With r2SCAN meta-GGA, we obtain for Mg9W12(OH)2S24IBr9Cl6 (P3) a heat of formation of -1.31 eV atom⁻¹. Calculations on ZrMoCo2Si2 (Pmn21) with r²SCAN+rVV10 yield a heat of formation of -0.63 eV atom⁻¹. Calculations on ZrO2 (zirconia) (Pnma) with r2SCAN meta-GGA yield a heat of formation of -3.60 eV atom⁻¹. In experiments on ZrO2 (phase not stated), the formation enthalpy is -258.2 kcal/mol, or -3.732 eV/atom (298 K). With r2SCAN meta-GGA, we obtain for orthorhombic lanthanum scandate (Pnma) a heat of formation of -3.83 eV atom⁻¹. With r2SCAN meta-GGA, we obtain for La6Ac2O10NF (P2/m) a heat of formation of -3.50 eV atom⁻¹. Calculations on Sr8O7(O2) (Immm) with r2SCAN meta-GGA yield a heat of formation of -2.77 eV atom⁻¹. Calculations on Ti15S16 (Cm) with GGA-PBEsol yield a heat of formation of -1.59 eV atom⁻¹. Calculations on CsLi2TlTiO4 (Ima2) with r²SCAN+rVV10 yield a heat of formation of -2.24 eV atom⁻¹.